Computed values

Crystal; Symmetry; System; Functional; Remark; Result
Mo_i in amorphous AlN; -; charge +4, Fermi level at mid-gap, mean over cells' lowest sites; DD-PBE0 on r²SCAN geometries; "not checked against measurements; a learned potential made the glass"; insertion energy relative to an isolated Mo atom -0.72 eV
pentatitanium trisilicide; No. 193; W at the Ti position (W(Ti)), the lowest of the inequivalent sites; r2SCAN; not checked against measurements; dissolution energy of W with elemental bulk W and Ti as reference states 0.50 eV
purple gold; No. 225; O bound to the Au vacancy, O next to 3 Al, including the vacancy's formation, O taken from O2 gas, removed Au referred to the pure element; PBEsol on rescaled r²SCAN geometries; not checked against measurements; "E_sol (no ZPE) -0.73 eV; impurity solution energy after r2SCAN zero-point correction -0.70 eV"
SiN:H (amorphous, H content 20 at.%, model Si44N62H26); -; one NO molecule, at one cell's lowest site, centred 2.8 Å from the nearest atom of the undisturbed glass, closest contact N to H 2.39 Å; rev-vdW-DF2 on r²SCAN+rVV10 geometries; "not checked against measurements; the glass is a bond-switching model; the search can miss sites where the gas takes an electron or reacts"; ΔE_sol (free gas → dissolved state, negative if exothermic) -0.47 eV